Computed values

crystal & symmetry & method & plasma frequency [eV] & rms Fermi velocity [×10⁵ m/s] & resistivity times mean free path [×10⁻¹⁶ Ω m²] & lowest plasma frequency [eV] & highest plasma frequency [eV] & resistivity times mean free path along best axis [×10⁻¹⁶ Ω m²] \\
\hline
VPt intermetallic & #51 & DFT-r2SCAN & 3.04 & 2.85 & 17.6 & 2.25 & 3.69 & 13.7 \\
BaAuAl intermetallic & #129 & DFT-r2SCAN & 4.30 & 6.05 & 16.6 & 1.46 & 5.16 & 11.6 \\
PdBr3F & #12 & DFT-r2SCAN & 3.67 & 7.43 & 30.4 & 1.42 & 6.01 & 12.6 \\
LaGe2 (lanthanum germanide) & #65 & DFT-r2SCAN & 5.16 & 6.73 & 13.7 & 3.68 & 6.82 & 8.76 \\